{"compound": "aqueous cleavage of the Si-C bond of Si(OH)F2-CH2SiH3 (a cluster model of SiC or SiCO) by OH⁻ with N(CH3)4⁺", "system": "3 further explicit waters, etchant at 1 mol/L, its parts already together, associative path", "method": "r2SCAN-D4/SMD//B3LYP-D4", "remark": "this method missed its lab check", "Gibbs free energy barrier at 25 °C (largest rise from the reactants or any preceding minimum) [kJ/mol]": 118.4, "base-10 logarithm of the per-bond Eyring rate in s⁻¹ at 25 °C and a pre-associated etchant concentration of 1 mol L⁻¹": -7.9}